Computed values

(11-20) PtSeTe surface (P3m1, trigonal), 3.9 Å thick film
functional: PBE
ionization energy: 4.67 eV

romarchite (SnO), 2D sheet, 3-layer-thick film
functional: r²SCAN
ionization energy: 4.37 eV
measured: SnO (P4/nmm): ionisation energy = 4.65 eV (film, p-type, measured in air, photoelectron spectroscopy in air)

La4S5O (Cm), (010) surface, 4.3 Å film
functional: PBE+D3(BJ)
ionization energy: 5.07 eV

HfNBr (Pmmn), sheet, 3 layers
functional: optB88-vdW
ionization energy: 6.45 eV